Within r²SCAN+rVV10, one calcium atom on an unsupported 1T-phase HfS2 monolayer with one sulfur vacancy on the upper side (remark: this method missed its lab check; a site away from the opening is lower) is found to have an adsorption energy at the most stable site, relative to the isolated atom (positive = bound) of 3.47 eV, a formation energy at the most stable site, referenced to bulk Ca of -1.24 eV and an energy change from an adatom on the pristine sheet to the most stable site of 0.20 eV.

Within optB88-vdW//rev-vdW-DF2, HCOOH(ad) → CHOH(ad) + O(ad) on Mo(110) with toluene precoverage 1.1 nm⁻² (1.75 nm² cell) (remark: the same calculation in rev-vdW-DF2 missed its lab check on clean surfaces' barriers; any barrier to entering the layer is left out) is found to have a transition-state energy relative to the gas-phase reactant of -1.25 eV.